Calculated properties

Crystal, System, Functional, Remark, Result
Si-N bond-breaking reaction in wet etching of silicon nitride by aqueous F⁻ (cluster model Si(NH2)3-NH2), "associative pathway, 4 additional explicit waters, etchant concentration 1 mol/L", DLPNO-CCSD(T)/CBS//B3LYP-D4 plus ωB97M-V/SMD solvation, this method missed its lab check; ωB97M-V's Si-N barriers are far below those from measured etch rates, "overall free-energy barrier ΔG‡ (25 °C, largest climb from the reactants or any earlier minimum) 58.1 kJ/mol; log10 of the per-bond transition state theory rate in s⁻¹ at 25 °C in 1 M etchant 2.6"
"hydroxylated α-cristobalite SiO2(101) (single silanols, 4.9 OH/nm²)", "band of the antisymmetric C-H stretch of CH3 bonded to Hf (2 modes per cell) at the reacting site after the step O-H* + Hf(MeCp)2Me(OMe) → O-Hf(MeCp)2Me* + MeOH, cell area 1.6 nm²", rev-vdW-DF2, such values missed their lab check in r2SCAN+rVV10; the product may have lower forms, intensity-weighted centroid of the harmonic frequencies 2992 1/cm
CH3OH* → CH2OH* + H* on Ru(0001) precovered with 1.3 dmbd nm⁻², "1.59 nm² cell, dmbd: 2,3-dimethylbutadiene", harmonic transition-state theory on r²SCAN+rVV10//rev-vdW-DF2, the same calculation in rev-vdW-DF2 missed its lab check on clean surfaces' barriers, "decadic logarithm of the forward rate coefficient in s⁻¹ at 200 °C 6.4; decadic logarithm of the forward rate coefficient in s⁻¹ at 300 °C 7.3; decadic logarithm of the forward rate coefficient in s⁻¹ at 400 °C 8.1; log10 kb (s⁻¹ per site, unit coverages) at 300 °C 5.1"
adsorbate-free Ir(111), "band of the C-C stretch of CH bonded to two C and Ru (the lower in wavenumber of 2 such; one mode per cell) at the reacting site after the step RuCp2 → Ru(C5H5)* + C5H5*, cell area 1.0 nm²", PBEsol, not checked against measurements; the product may have lower forms, IR intensity per cell from the dynamic dipole normal to the surface 5.2 km/mol